Calculated properties

When Ni6Si5 in P21/m is calculated with r2SCAN, the resistivity times mean free path along worst axis is 129 ×10⁻¹⁶ Ω m².
When CuPZr in No. 139 is calculated with r2SCAN, the resistivity times mean free path along worst axis is 23.0 ×10⁻¹⁶ Ω m².
We ran r2SCAN on Ag₃Al₂Ga₃ in No. 12 and found that its resistivity times mean free path along worst axis is 17.0 ×10⁻¹⁶ Ω m².
We ran r2SCAN on CuGa₃La₄ in No. 123 and found that its resistivity times mean free path along worst axis is 24.5 ×10⁻¹⁶ Ω m².
When AuCoZr₃ in No. 12 is calculated with r2SCAN, the resistivity times mean free path along worst axis is 26.2 ×10⁻¹⁶ Ω m².
When Ca₃NiSi₃ in No. 12 is calculated with r2SCAN, the resistivity times mean free path along worst axis is 52.2 ×10⁻¹⁶ Ω m².
When CaPd3Al in Cm is calculated with r2SCAN, the resistivity times mean free path along worst axis is 26.7 ×10⁻¹⁶ Ω m².
When CoMnTe₂ in No. 115 is calculated with r2SCAN+rVV10, the resistivity times mean free path along worst axis is 375 ×10⁻¹⁶ Ω m².
When Mg₃Pt₄Ti in No. 51 is calculated with r2SCAN, the resistivity times mean free path along worst axis is 24.8 ×10⁻¹⁶ Ω m².
We ran r2SCAN on La₈Rh₃Ru in No. 21 and found that its resistivity times mean free path along worst axis is 34.0 ×10⁻¹⁶ Ω m².
We ran r2SCAN on NiPd3Sn2 in Ibam and found that its resistivity times mean free path along worst axis is 43.3 ×10⁻¹⁶ Ω m².
We ran r2SCAN on Ag₃Al₂Sr in No. 63 and found that its resistivity times mean free path along worst axis is 23.6 ×10⁻¹⁶ Ω m².
We ran r2SCAN on Al₃C₃Mo₂Sc₄ in No. 15 and found that its resistivity times mean free path along worst axis is 71.5 ×10⁻¹⁶ Ω m².
When AmO₁₅Sr₄Ti₅ in No. 12 is calculated with r2SCAN+U, the resistivity times mean free path along worst axis is 133 ×10⁻¹⁶ Ω m² and the spin polarisation of current is 70 %.
When CoCrFeGe in No. 44 is calculated with r2SCAN, the resistivity times mean free path along worst axis is 31.0 ×10⁻¹⁶ Ω m².
We ran r2SCAN on Au₂InY₅ in No. 140 and found that its resistivity times mean free path along worst axis is 24.8 ×10⁻¹⁶ Ω m² and its spin polarisation of current is -7 %.
When Sb₅Sr in No. 12 is calculated with r2SCAN+rVV10, the resistivity times mean free path along worst axis is 32.6 ×10⁻¹⁶ Ω m².
We ran r2SCAN on GaInPd in No. 62 and found that its resistivity times mean free path along worst axis is 20.5 ×10⁻¹⁶ Ω m².
We ran r2SCAN on CuInSc in No. 189 and found that its resistivity times mean free path along worst axis is 81.2 ×10⁻¹⁶ Ω m².
We ran r2SCAN on La2InGe2 in P4/mbm and found that its resistivity times mean free path along worst axis is 37.7 ×10⁻¹⁶ Ω m².
When ErPbPd in No. 189 is calculated with r2SCAN, the resistivity times mean free path along worst axis is 67.4 ×10⁻¹⁶ Ω m².
When Ir₂RuZn in No. 123 is calculated with r2SCAN, the resistivity times mean free path along worst axis is 10.1 ×10⁻¹⁶ Ω m².
When Al₆Au₁₂Mg in No. 148 is calculated with r2SCAN, the resistivity times mean free path along worst axis is 19.4 ×10⁻¹⁶ Ω m².
We ran r2SCAN+rVV10 on In2SnBi in Pmmn and found that its resistivity times mean free path along worst axis is 16.6 ×10⁻¹⁶ Ω m².